DFT results

| formula | theory | remark | reaction enthalpy at 298 K [kJ/mol] |
|---|---|---|---|
| gas-phase reaction P(tBu)3 → PH(tBu)2 + Me2C=CH2 | ωB97M(2)//PBE0-D3(BJ) | not checked against measurements | 39.4 |
| the gas-phase silylation MoOCl3 + Si2H6 → MoO(SiH3)Cl2 + SiH3Cl | PBE0-D3(BJ)//ωB97X-D3(BJ) | not checked against measurements | -23.0 |